Computed values

compound, symmetry, case, method, remark, result
Pd3NiSe6, #146, "S-on-Se substitution (site 1 of 2), 1/24 substitution", LDA, doubtful: it includes the strain energy of another functional's geometry, substitution energy -0.1 eV
CaAu3Zn3, #176, -, r2SCAN, -, volume 18 Å³ per atom
Ni5Pd3Cu4Sn4, #47, -, r2SCAN, -, mean distance from Ni to its 12 nearest neighbours 2.701 Å
Ba2CaRuO6, Fm-3m, "(110) surface, 8.8 Å film", r2SCAN, not the ground state, mean distance to the nearest neighbour 2.116 Å; distance between the film's outermost nuclei 8.259 Å; shortest distance between two atoms 1.767 Å